First-principles data

The (110) facet of As<sub>3</sub>In<sub>5</sub>S<sub>3</sub> in Pmm2 was studied in r2SCAN meta-GGA, where its r2SCAN E<sub>ads</sub>(CH<sub>4</sub>, molecular) equals -0.15 eV.

The (10-10) facet of GeY<sub>2</sub> in P-62m was studied in r2SCAN meta-GGA, where its r2SCAN E<sub>ads</sub>(CH<sub>4</sub>, molecular) equals -0.24 eV.

The (110) facet of Bi<sub>2</sub>SnZn in I-42d was studied in r2SCAN meta-GGA, where its r2SCAN E<sub>ads</sub>(CH<sub>4</sub>, molecular) equals -0.07 eV.

Within r2SCAN meta-GGA, the (10-10) surface of LiBaP in P63/mmc is found to have a r2SCAN E<sub>ads</sub>(CH<sub>4</sub>, molecular) of -0.15 eV.

The (10-1) facet of CoK<sub>2</sub>O<sub>2</sub> in P2<sub>1</sub>/c was studied in r2SCAN meta-GGA, where its r2SCAN E<sub>ads</sub>(CH<sub>4</sub>, molecular) equals -0.13 eV.

Within r2SCAN meta-GGA, the (001) surface of Ag2ZnSnTe3S in Cm is found to have a r2SCAN E<sub>ads</sub>(CH<sub>4</sub>, molecular) of -0.07 eV.

The (110) surface of Rb2NiO2 in I4/mmm was studied in r2SCAN meta-GGA, where its r2SCAN E<sub>ads</sub>(CH<sub>4</sub>, molecular) equals -0.12 eV.

Within r2SCAN meta-GGA, the (0001) facet of CoNi<sub>2</sub>Sc<sub>4</sub> in R-3m is found to have a r2SCAN E<sub>ads</sub>(CH<sub>4</sub>, molecular) of -0.19 eV.

The (10-10) surface of PrAg2Zn3 in P6/mmm was studied in r2SCAN meta-GGA, where its r2SCAN E<sub>ads</sub>(CH<sub>4</sub>, molecular) equals -0.21 eV.

Within r2SCAN meta-GGA, the (001) surface of Tb3Ni2B2N3 in I4/mmm is found to have a r2SCAN E<sub>ads</sub>(CH<sub>4</sub>, molecular) of -0.12 eV.

The (100) surface of Sc2PtGe in P21/m was studied in r2SCAN meta-GGA, where its r2SCAN E<sub>ads</sub>(CH<sub>4</sub>, molecular) equals -0.19 eV.

The (101) facet of Dy<sub>2</sub>Ni<sub>3</sub>Si<sub>5</sub> in Ibam was studied in r2SCAN meta-GGA, where its r2SCAN E<sub>ads</sub>(CH<sub>4</sub>, molecular) equals -0.24 eV.

The (110) facet of chalcopyrite AgGaTe<sub>2</sub> was studied in r2SCAN meta-GGA, where its r2SCAN E<sub>ads</sub>(CH<sub>4</sub>, molecular) equals -0.08 eV.

Within r2SCAN meta-GGA, the (100) surface of TaNb in Cmmm is found to have a r2SCAN E<sub>ads</sub>(CH<sub>4</sub>, molecular) of -0.12 eV.

Within r2SCAN meta-GGA, the (10-10) facet of hexagonal B<sub>2</sub>Re is found to have a r2SCAN E<sub>ads</sub>(CH<sub>4</sub>, molecular) of -0.25 eV.

The (001) facet of GaLiZn<sub>2</sub> in Pmmn was studied in r2SCAN meta-GGA, where its r2SCAN E<sub>ads</sub>(CH<sub>4</sub>, molecular) equals -0.10 eV.

The (11-20) surface of La3IrCd3 in R-3 was studied in r2SCAN meta-GGA, where its r2SCAN E<sub>ads</sub>(CH<sub>4</sub>, molecular) equals -0.15 eV.

The (010) surface of Ag2HgGeTe3S in Cm was studied in r2SCAN meta-GGA, where its r2SCAN E<sub>ads</sub>(CH<sub>4</sub>, molecular) equals -0.12 eV.

Within r2SCAN meta-GGA, Er3CuGe3(20-1) in C2/m, no. 12 is found to have a r2SCAN E<sub>ads</sub>(CH<sub>4</sub>, molecular) of -0.21 eV.

The (11-20) facet of Ca<sub>4</sub>O<sub>6</sub>Ru in R-3c was studied in r2SCAN meta-GGA, where its r2SCAN E<sub>ads</sub>(CH<sub>4</sub>, molecular) equals -0.20 eV.

Within r2SCAN meta-GGA, the (111) facet of pyrochlore iridate Ir<sub>2</sub>Nd<sub>2</sub>O<sub>7</sub> is found to have a r2SCAN E<sub>ads</sub>(CH<sub>4</sub>, molecular) of -0.26 eV.

Within r2SCAN meta-GGA, the (010) facet of monoclinic Ga<sub>2</sub>S<sub>3</sub> in Cc is found to have a r2SCAN E<sub>ads</sub>(CH<sub>4</sub>, molecular) of -0.12 eV.

The (100) facet of BaO<sub>3</sub>Ta in Pm-3m was studied in r2SCAN meta-GGA, where its r2SCAN E<sub>ads</sub>(CH<sub>4</sub>, molecular) equals -0.14 eV.

Within r2SCAN meta-GGA, the (001) surface of MnCu5 in C2/m is found to have a r2SCAN E<sub>ads</sub>(CH<sub>4</sub>, molecular) of -0.07 eV.